Experimentally, Bi2Te3 (R-3m) has an ionisation energy of 5.3 eV (photoemission threshold). Calculations on a freestanding sheet of rhombohedral Bi<sub>2</sub>Te<sub>3</sub> (space group R-3m, #166) (1 layer) with rev-vdW-DF2 yield an ionization potential (IP) of 5.59 eV. Calculations on the (0 0 1) surface plane of rocksalt AsY (5.7 Å film) with r²SCAN yield an ionization potential (IP) of 3.99 eV. Calculations on the (0 1 0) surface plane of monoclinic GaIn<sub>3</sub>N<sub>4</sub> (space group Cm, #8) (5.2 Å film) with GGA-PBEsol yield an ionization potential (IP) of 5.31 eV. Calculations on the (0 1 0) surface plane of lautite (AsCuS) (space group Pnma, #62) (5.7 Å film) with r²SCAN yield an ionization potential (IP) of 5.09 eV. Calculations on a freestanding sheet of CdI2-type PtSe<sub>2</sub> (2 layers) with PBE+D3(BJ) yield an ionization potential (IP) of 4.79 eV. In the lab, O2Sn (P42/mnm) shows an ionisation energy of 8.6 eV. Calculations on the (0 0 1) surface plane of alpha-PbO2-type O<sub>2</sub>Sn (space group Pbcn, #60) (5.3 Å film) with r²SCAN yield an ionization potential (IP) of 7.61 eV. Calculations on a sheet of Al2TeSe (space group R3m) (3 layers) with PBE+SOC (remark: doubtful) yield an ionization potential (IP) of 4.64 eV. Calculations on the (0 1 0) surface plane of monoclinic GeO<sub>4</sub>Si (space group P2<sub>1</sub>/c, #14) (8.7 Å film) with r2SCAN+D3(BJ)-ATM yield an ionization potential (IP) of 8.87 eV. With HSE06@PBE, we obtain for a freestanding sheet of rhombohedral O<sub>2</sub>W (space group R3m, #160) (4 layers) an ionization potential (IP) of 6.51 eV. Calculations on a (001) surface slab of MgS (about 10 Å thick, with Zn for the outermost Mg) with HSE06@PBE yield an ionization potential (IP) of 6.32 eV. Calculations on a freestanding sheet of rhombohedral Sb<sub>2</sub>Se<sub>2</sub>Te (space group R3m, #160) (3 layers) with LDA (remark: doubtful) yield an ionization potential (IP) of 5.65 eV. Calculations on the (1 0 1) surface plane of tetragonal InRbTe<sub>2</sub> (space group I4/mcm, #140) (11.3 Å film) with r²SCAN yield an ionization potential (IP) of 4.90 eV. With r2SCAN+D4, we obtain for a freestanding sheet of monoclinic In<sub>6</sub>SSe<sub>3</sub>Te<sub>2</sub> (space group Cm, #8) (2 layers) (remark: doubtful) an ionization potential (IP) of 5.53 eV. Calculations on the (0 1 0) surface plane of monoclinic CuGaSSe (space group Cc, #9) (15.4 Å film) with LDA yield an ionization potential (IP) of 5.25 eV. Experiment gives SSn (Pnma) an ionisation energy of 4.71 eV (single crystal, 300 K, XPS). Calculations on the (0 1 0) surface plane of orthorhombic SSn (space group Pnma, #62) (6.0 Å film) with HSE yield an ionization potential (IP) of 5.19 eV. With LDA, we obtain for a freestanding sheet of monoclinic Ga<sub>4</sub>In<sub>2</sub>S<sub>3</sub>Se<sub>3</sub> (space group Cm, #8) (1 layer) (remark: doubtful) an ionization potential (IP) of 6.22 eV. With GGA-PBEsol, we obtain for the (0 1 0) surface plane of monoclinic AlAs<sub>2</sub>Ga<sub>2</sub>P (space group Cm, #8) (4.0 Å film) an ionization potential (IP) of 5.48 eV. Calculations on a (010) surface slab of BLaO<sub>3</sub> (about 8 Å thick, with S for the outermost O) with WC yield an ionization potential (IP) of 5.06 eV. Calculations on a freestanding sheet of 1T-PtSSe (2 layers) with LDA (remark: doubtful) yield an ionization potential (IP) of 5.93 eV. As measured, O2Si (amorphous) has an ionisation energy of 9.4 eV. Calculations on the (0001) surface plane of α-quartz O<sub>2</sub>Si (space group P3<sub>1</sub>21, #152) (12.7 Å film) with GGA-PBEsol yield an ionization potential (IP) of 8.37 eV. Calculations on a freestanding sheet of tetragonal Bi<sub>2</sub>OS<sub>2</sub> (space group P4/nmm, #129) (2 layers) with HSEsol yield an ionization potential (IP) of 5.39 eV. Calculations on a freestanding sheet of Ga<sub>3</sub>S<sub>2</sub>Te with rSCAN yield an ionization potential (IP) of 5.99 eV. Calculations on the (11-20) surface of Al5P3As2 (space group R3m) (5.9 Å film) with HSEsol (remark: doubtful: the step to a band edge, which was taken from another method's bands, may not hold here) yield an ionization potential (IP) of 5.95 eV. With PBE+D3(BJ), we obtain for the (1 0 0) surface plane of tetragonal MgO<sub>2</sub>Pb (space group P4/nmm, #129) (8.0 Å film) an ionization potential (IP) of 4.83 eV. Calculations on the (11-20) surface plane of trigonal AlB<sub>3</sub>N<sub>4</sub> (space group P3m1, #156) (6.8 Å film) with GGA-PBE yield an ionization potential (IP) of 5.37 eV. With LDA, we obtain for a freestanding sheet of monoclinic Mo<sub>2</sub>S<sub>3</sub>Se (space group Cm, #8) (1 layer) (remark: doubtful) an ionization potential (IP) of 6.08 eV. Calculations on the (11-20) surface of Mg4TeSe3 (space group R3m) (4.3 Å film) with GGA-PBEsol yield an ionization potential (IP) of 6.07 eV. With GGA-PBEsol, we obtain for the (1 0 0) surface plane of orthorhombic C<sub>2</sub>KLaO<sub>6</sub> (space group Pmn2<sub>1</sub>, #31) (5.1 Å film) an ionization potential (IP) of 5.87 eV. When GaP (F-43m) is measured, the ionisation energy is 5.86 eV. Calculations on the (11-20) surface plane of 2H-GaP (7.7 Å film) with GGA-PBEsol yield an ionization potential (IP) of 5.55 eV. Calculations on the (1 0 0) surface plane of tetragonal GeO<sub>4</sub>Sn (space group P-42<sub>1</sub>m, #113) (9.2 Å film) with revTPSS yield an ionization potential (IP) of 7.95 eV. With LDA, we obtain for a sheet of WSSe (space group Imm2) (1 layer) an ionization potential (IP) of 5.69 eV. Calculations on the (0001) surface plane of hexagonal Cl<sub>3</sub>La (10.8 Å film) with HSE yield an ionization potential (IP) of 7.78 eV.